Computed values

formula, symmetry, theory, result
CuRhSe4Sn, "Imma, #74", r2SCAN meta-GGA, rms displacement of Cu along the a axis at 298 K 0.121 angstrom; rms displacement u_rms of Cu along [010] at T = 298 K 0.108 angstrom; u_rms of Cu along c at 298 K 0.112 angstrom; rms displacement of Rh along the a axis at 298 K 0.072 angstrom; rms displacement u_rms of Rh along [010] at T = 298 K 0.069 angstrom; u_rms of Rh along c at 298 K 0.069 angstrom
Ca2InO6Rh, "P21/c, #14", r2SCAN meta-GGA, rms displacement of Rh along the a axis at 298 K 0.055 angstrom; rms displacement u_rms of Rh along [010] at T = 298 K 0.054 angstrom; u_rms of Rh along c at 298 K 0.055 angstrom; rms displacement of O along the a axis at 298 K 0.084 angstrom; rms displacement u_rms of O along [010] at T = 298 K 0.084 angstrom; u_rms of O along c at 298 K 0.087 angstrom
Ag2CaGe2, "I4/mmm, #139", r2SCAN meta-GGA, "u_rms of Ca along c at 298 K 0.115 angstrom; u_rms,⊥c(Ca, 298 K) 0.106 angstrom; u_rms of Ag along c at 298 K 0.117 angstrom; u_rms,⊥c(Ag, 298 K) 0.109 angstrom; u_rms of Ge along c at 298 K 0.091 angstrom; u_rms,⊥c(Ge, 298 K) 0.103 angstrom"
MnNiO6Ti2, "R3, #146", r2SCAN+U, "u_rms of Ni along c at 298 K 0.068 angstrom; u_rms,⊥c(Ni, 298 K) 0.066 angstrom; u_rms of Mn along c at 298 K 0.077 angstrom; u_rms,⊥c(Mn, 298 K) 0.073 angstrom; u_rms of Ti along c at 298 K 0.064 angstrom; u_rms,⊥c(Ti, 298 K) 0.062 angstrom"
KLiPO3F·H2O, P21/c, r2SCAN meta-GGA, rms displacement of H along the a axis at 298 K 0.191 angstrom; rms displacement u_rms of H along [010] at T = 298 K 0.180 angstrom; u_rms of H along c at 298 K 0.172 angstrom; rms displacement of P along the a axis at 298 K 0.111 angstrom; rms displacement u_rms of P along [010] at T = 298 K 0.103 angstrom; u_rms of P along c at 298 K 0.108 angstrom
CsAl(NH2)4, P4/n, r2SCAN+rVV10, "u_rms of H along c at 298 K 0.195 angstrom; u_rms,⊥c(H, 298 K) 0.210 angstrom"
Cl3MoO, "P21/c, #14", r2SCAN+U+rVV10, rms displacement of Cl along the a axis at 298 K 0.165 angstrom; rms displacement u_rms of Cl along [010] at T = 298 K 0.167 angstrom; u_rms of Cl along c at 298 K 0.153 angstrom
Ag2GeS4Sn, "Pmn21, #31", r2SCAN meta-GGA, rms displacement of Ag along the a axis at 298 K 0.165 angstrom; rms displacement u_rms of Ag along [010] at T = 298 K 0.192 angstrom; u_rms of Ag along c at 298 K 0.179 angstrom; rms displacement of Sn along the a axis at 298 K 0.134 angstrom; rms displacement u_rms of Sn along [010] at T = 298 K 0.137 angstrom; u_rms of Sn along c at 298 K 0.152 angstrom
Ni7PdSi8, "P-1, #2", r2SCAN meta-GGA, rms displacement of Ni along the a axis at 298 K 0.065 angstrom; rms displacement u_rms of Ni along [010] at T = 298 K 0.064 angstrom; u_rms of Ni along c at 298 K 0.072 angstrom; rms displacement of Pd along the a axis at 298 K 0.061 angstrom; rms displacement u_rms of Pd along [010] at T = 298 K 0.061 angstrom; u_rms of Pd along c at 298 K 0.069 angstrom
Ca2O10Si2TiZr, "P-1, #2", r2SCAN meta-GGA, rms displacement of Ti along the a axis at 298 K 0.067 angstrom; rms displacement u_rms of Ti along [010] at T = 298 K 0.065 angstrom; u_rms of Ti along c at 298 K 0.063 angstrom; rms displacement of Si along the a axis at 298 K 0.061 angstrom; rms displacement u_rms of Si along [010] at T = 298 K 0.057 angstrom; u_rms of Si along c at 298 K 0.072 angstrom
Cl4Cs3Rb, "Cmmm, #65", r2SCAN+rVV10, rms displacement of Cs along the a axis at 298 K 0.179 angstrom; rms displacement u_rms of Cs along [010] at T = 298 K 0.181 angstrom; u_rms of Cs along c at 298 K 0.180 angstrom; rms displacement of Rb along the a axis at 298 K 0.178 angstrom; rms displacement u_rms of Rb along [010] at T = 298 K 0.180 angstrom; u_rms of Rb along c at 298 K 0.178 angstrom
minyulite (KAl2(PO4)2F·4H2O), -, r2SCAN+rVV10, rms displacement of H along the a axis at 298 K 0.163 angstrom; rms displacement u_rms of H along [010] at T = 298 K 0.171 angstrom; u_rms of H along c at 298 K 0.153 angstrom; rms displacement of P along the a axis at 298 K 0.070 angstrom; rms displacement u_rms of P along [010] at T = 298 K 0.072 angstrom; u_rms of P along c at 298 K 0.069 angstrom
chalcopyrite As2CdSi, -, r2SCAN meta-GGA, "u_rms of Cd along c at 298 K 0.128 angstrom; u_rms,⊥c(Cd, 298 K) 0.119 angstrom; u_rms of Si along c at 298 K 0.089 angstrom; u_rms,⊥c(Si, 298 K) 0.090 angstrom; u_rms of As along c at 298 K 0.100 angstrom; u_rms,⊥c(As, 298 K) 0.093 angstrom"
Ag2GeTe3, "Cmc21, #36", r2SCAN+rVV10, rms displacement of Ag along the a axis at 298 K 0.194 angstrom; rms displacement u_rms of Ag along [010] at T = 298 K 0.210 angstrom; u_rms of Ag along c at 298 K 0.202 angstrom; rms displacement of Ge along the a axis at 298 K 0.125 angstrom; rms displacement u_rms of Ge along [010] at T = 298 K 0.127 angstrom; u_rms of Ge along c at 298 K 0.124 angstrom
Sr3Pd2O6, C2/c, r2SCAN meta-GGA, rms displacement of Sr along the a axis at 298 K 0.078 angstrom; rms displacement u_rms of Sr along [010] at T = 298 K 0.082 angstrom; u_rms of Sr along c at 298 K 0.076 angstrom; rms displacement of Pd along the a axis at 298 K 0.061 angstrom; rms displacement u_rms of Pd along [010] at T = 298 K 0.067 angstrom; u_rms of Pd along c at 298 K 0.060 angstrom
CaMnFeF6, P42nm, r2SCAN+U, "u_rms of Ca along c at 298 K 0.089 angstrom; u_rms,⊥c(Ca, 298 K) 0.106 angstrom; u_rms of Mn along c at 298 K 0.085 angstrom; u_rms,⊥c(Mn, 298 K) 0.100 angstrom; u_rms of Fe along c at 298 K 0.082 angstrom; u_rms,⊥c(Fe, 298 K) 0.093 angstrom"
O25P6Si5, "R-3, #148", r2SCAN meta-GGA, "u_rms of Si along c at 298 K 0.062 angstrom; u_rms,⊥c(Si, 298 K) 0.061 angstrom; u_rms of P along c at 298 K 0.058 angstrom; u_rms,⊥c(P, 298 K) 0.058 angstrom; u_rms of O along c at 298 K 0.082 angstrom; u_rms,⊥c(O, 298 K) 0.082 angstrom"
BrCuO2Sr2, "R-3m, #166", r2SCAN meta-GGA, "u_rms of Br along c at 298 K 0.108 angstrom; u_rms,⊥c(Br, 298 K) 0.123 angstrom"
NiAs-type AlP, "P63/mmc, #194", r2SCAN meta-GGA, "u_rms of Al along c at 298 K 0.082 angstrom; u_rms,⊥c(Al, 298 K) 0.092 angstrom; u_rms of P along c at 298 K 0.083 angstrom; u_rms,⊥c(P, 298 K) 0.073 angstrom"
Ba3Ta2VO9, P-3m1, r2SCAN+U, "u_rms of Ba along c at 298 K 0.075 angstrom; u_rms,⊥c(Ba, 298 K) 0.074 angstrom; u_rms of Ta along c at 298 K 0.051 angstrom; u_rms,⊥c(Ta, 298 K) 0.052 angstrom; u_rms of V along c at 298 K 0.058 angstrom; u_rms,⊥c(V, 298 K) 0.057 angstrom"
γ-BaO6P2, -, r2SCAN meta-GGA, rms displacement of Ba along the a axis at 298 K 0.110 angstrom; rms displacement u_rms of Ba along [010] at T = 298 K 0.086 angstrom; u_rms of Ba along c at 298 K 0.105 angstrom; rms displacement of P along the a axis at 298 K 0.095 angstrom; rms displacement u_rms of P along [010] at T = 298 K 0.081 angstrom; u_rms of P along c at 298 K 0.091 angstrom
Ba2GdInSe5, "Cmc21, #36", r2SCAN+rVV10, rms displacement of In along the a axis at 298 K 0.104 angstrom; rms displacement u_rms of In along [010] at T = 298 K 0.129 angstrom; u_rms of In along c at 298 K 0.116 angstrom; rms displacement of Se along the a axis at 298 K 0.101 angstrom; rms displacement u_rms of Se along [010] at T = 298 K 0.109 angstrom; u_rms of Se along c at 298 K 0.109 angstrom
Ba3Fe2O9Sn, "P-3m1, #164", r2SCAN+U, "u_rms of O along c at 298 K 0.095 angstrom; u_rms,⊥c(O, 298 K) 0.101 angstrom"
AlBi2CrO6, "R3, #146", r2SCAN+U, "u_rms of Bi along c at 298 K 0.068 angstrom; u_rms,⊥c(Bi, 298 K) 0.079 angstrom; u_rms of Al along c at 298 K 0.065 angstrom; u_rms,⊥c(Al, 298 K) 0.063 angstrom; u_rms of Cr along c at 298 K 0.059 angstrom; u_rms,⊥c(Cr, 298 K) 0.057 angstrom"
FNSi, "Pmn21, #31", r2SCAN+rVV10, rms displacement of Si along the a axis at 298 K 0.054 angstrom; rms displacement u_rms of Si along [010] at T = 298 K 0.101 angstrom; u_rms of Si along c at 298 K 0.058 angstrom; rms displacement of N along the a axis at 298 K 0.057 angstrom; rms displacement u_rms of N along [010] at T = 298 K 0.116 angstrom; u_rms of N along c at 298 K 0.060 angstrom
Gd3AuO6, P-1, r2SCAN meta-GGA, rms displacement of Gd along the a axis at 298 K 0.064 angstrom; rms displacement u_rms of Gd along [010] at T = 298 K 0.084 angstrom; u_rms of Gd along c at 298 K 0.102 angstrom; rms displacement of Au along the a axis at 298 K 0.066 angstrom; rms displacement u_rms of Au along [010] at T = 298 K 0.059 angstrom; u_rms of Au along c at 298 K 0.063 angstrom
MoO5SiSr, "C2/c, #15", r2SCAN+U, rms displacement of Si along the a axis at 298 K 0.059 angstrom; rms displacement u_rms of Si along [010] at T = 298 K 0.060 angstrom; u_rms of Si along c at 298 K 0.069 angstrom; rms displacement of O along the a axis at 298 K 0.084 angstrom; rms displacement u_rms of O along [010] at T = 298 K 0.080 angstrom; u_rms of O along c at 298 K 0.089 angstrom
CaO10P2Zn2, "C2/c, #15", r2SCAN meta-GGA, rms displacement of Ca along the a axis at 298 K 0.112 angstrom; rms displacement u_rms of Ca along [010] at T = 298 K 0.107 angstrom; u_rms of Ca along c at 298 K 0.095 angstrom; rms displacement of Zn along the a axis at 298 K 0.113 angstrom; rms displacement u_rms of Zn along [010] at T = 298 K 0.110 angstrom; u_rms of Zn along c at 298 K 0.093 angstrom
Fe4Si7Ta4, "I4/mmm, #139", r2SCAN meta-GGA, "u_rms of Ta along c at 298 K 0.054 angstrom; u_rms,⊥c(Ta, 298 K) 0.056 angstrom; u_rms of Fe along c at 298 K 0.054 angstrom; u_rms,⊥c(Fe, 298 K) 0.056 angstrom; u_rms of Si along c at 298 K 0.071 angstrom; u_rms,⊥c(Si, 298 K) 0.061 angstrom"
AsKMn, "P4/nmm, #129", r2SCAN+rVV10, "u_rms of K along c at 298 K 0.124 angstrom; u_rms,⊥c(K, 298 K) 0.126 angstrom; u_rms of Mn along c at 298 K 0.104 angstrom; u_rms,⊥c(Mn, 298 K) 0.096 angstrom; u_rms of As along c at 298 K 0.102 angstrom; u_rms,⊥c(As, 298 K) 0.093 angstrom"
CdCeNa2O4, "P2/m, #10", r2SCAN meta-GGA, rms displacement of Cd along the a axis at 298 K 0.074 angstrom; rms displacement u_rms of Cd along [010] at T = 298 K 0.082 angstrom; u_rms of Cd along c at 298 K 0.101 angstrom; rms displacement of O along the a axis at 298 K 0.090 angstrom; rms displacement u_rms of O along [010] at T = 298 K 0.091 angstrom; u_rms of O along c at 298 K 0.090 angstrom
Sc4BiS2, Cmcm, r2SCAN meta-GGA, rms displacement of Sc along the a axis at 298 K 0.087 angstrom; rms displacement u_rms of Sc along [010] at T = 298 K 0.091 angstrom; u_rms of Sc along c at 298 K 0.104 angstrom; rms displacement of Bi along the a axis at 298 K 0.073 angstrom; rms displacement u_rms of Bi along [010] at T = 298 K 0.091 angstrom; u_rms of Bi along c at 298 K 0.093 angstrom